G₀W₀@HSE06 with spin-orbit coupling run on Au₂CdSiTe₄ [I4̄2m], start: HSE06 finished: energy margin of the topological classification (G0W0) = 0.37 eV, E_inv (G0W0, negative for inverted bands) = 0.37 eV
G₀W₀@HSE06 with spin-orbit coupling run on Pb₂Ca₂Sr₄NF [I4/mmm], start: HSE06 finished: energy margin of the topological classification (G0W0) = 0.03 eV, E_inv (G0W0, negative for inverted bands) = -0.03 eV, lasting inversion energy E_inv at the G_0W_0 level = -0.03 eV
G₀W₀@HSE06 with spin-orbit coupling run on HfZrSe2 [Pmma], start: HSE06 finished: energy margin of the topological classification (G0W0) = 0.32 eV, E_inv (G0W0, negative for inverted bands) = -0.61 eV, lasting inversion energy E_inv at the G_0W_0 level = -0.32 eV
G₀W₀@HSE06 with spin-orbit coupling run on AuLiTe [F4̄3m], start: HSE06 finished: energy margin of the topological classification (G0W0) = 0.62 eV, E_inv (G0W0, negative for inverted bands) = -0.64 eV, lasting inversion energy E_inv at the G_0W_0 level = -0.62 eV
G₀W₀@HSE06 with spin-orbit coupling run on CaGe₂As₂ [R3̄m], start: HSE06 finished: energy margin of the topological classification (G0W0) = 0.15 eV, E_inv (G0W0, negative for inverted bands) = 0.15 eV
G₀W₀@HSE06 with spin-orbit coupling run on HgNa₂Ge [Cmcm], start: HSE06 finished: energy margin of the topological classification (G0W0) = 0.27 eV, E_inv (G0W0, negative for inverted bands) = -0.54 eV, lasting inversion energy E_inv at the G_0W_0 level = -0.27 eV
G₀W₀@HSE06 with spin-orbit coupling run on GeSb4Se4 [R-3m], start: HSE06 finished: energy margin of the topological classification (G0W0) = 0.01 eV, E_inv (G0W0, negative for inverted bands) = 0.01 eV
G₀W₀@HSE06 with spin-orbit coupling run on SrSn2 [R-3m], start: HSE06 finished: energy margin of the topological classification (G0W0) = 0.85 eV, E_inv (G0W0, negative for inverted bands) = -0.85 eV, lasting inversion energy E_inv at the G_0W_0 level = -0.85 eV